Formula, System, Method, Remark, Rh 3d5/2 XPS peak position on a Fermi-referenced binding-energy scale calibrated with one measured line [eV], Rh 3d5/2 binding energy shift relative to the substrate peak [eV]
bare Rh(111), "surface Rh atom (bonded to 9 Rh, and to 2 C of the adsorbate; 0.2 Å above the adsorbate-free surface's top heavy atom; one of 3 alike) beside intact adsorbed benzene, coverage 1.01 per nm²", PBEsol ΔSCF on r2SCAN+rVV10 geometries, "its lab check passed, but had no case like this", 307.12, -0.10